Simulation summary

Mo(CO)6 at the mono-Cl-terminated Si(111) surface, one Cl per topmost Si (coverage 0.87 per nm², intact) was studied in r²SCAN+rVV10, where its shortest nonbonded distance from adsorbate O to surface Cl equals 3.32 Å.